1. amorphous Ge31Si28Se33Te8: r2SCAN+rVV10 (remark: a learned potential made the glass) density 4.145 g/cm³, Young's modulus 40.0 GPa, mean coordination 3.18, mean bond length 2.420 Å, formation energy -0.0743 eV/atom
2. amorphous Al<sub>16.5</sub>Y<sub>8.6</sub>Hf<sub>7.1</sub>Si<sub>5.3</sub>O<sub>62.5</sub>: r2SCAN+rVV10 (remark: a learned potential made the glass) density 4.855 g/cm³, Young's modulus 123 GPa, mean coordination of the cations 5.19, mean bond length 1.993 Å, formation energy -3.44 eV/atom
3. amorphous Fe59P22B13Y6: r2SCAN meta-GGA (remark: a learned potential made the glass) density 6.287 g/cm³, mean coordination 10.9, mean bond length 2.519 Å, formation energy -0.232 eV/atom
4. amorphous Sn<sub>19.6</sub>Zn<sub>10.1</sub>W<sub>5.2</sub>O<sub>65</sub>: r2SCAN+rVV10 (remark: a learned potential made the glass) density 6.481 g/cm³, Young's modulus 108 GPa, mean coordination of the cations 5.42, mean bond length 2.017 Å, formation energy -1.81 eV/atom